Simulation summary

- intermediate species in the vapor-phase ligand exchange of SiF4 with AlH(CH3)2 producing SiHF3 and Al(CH3)2F, singlet, with both the old and the new bonds: r2SCAN-D4//ωB97X-D3(BJ) (remark: not checked against measurements) enthalpy at 298 K with respect to the infinitely separated reactants -30.8 kJ mol⁻¹
- the gas-phase dissociative ionization e⁻ + Hf(vinyl)Cl3 → Hf(vinyl)Cl2⁺ + Cl + 2 e⁻: CCSD(T)//ωB97X-D3(BJ) (remark: not checked against measurements) 0 K thermochemical limit for the reaction 12.19 eV